First-principles data

formula; symmetry; case; method; remark; result
Mo₅S₇SeTe₂; -; substitutional iodine impurity at the tellurium site (I_Te) (site 2 of 2) in a sheet, x_I = 25%; PBEsol; doubtful; vacuum work function 4.21 eV
orthorhombic Cu₂SrO₃; Cmmm; substitutional zinc impurity at the copper site (Zn_Cu), 1/12 substitution; PBEsol; -; substitution energy E_sub -1.01 eV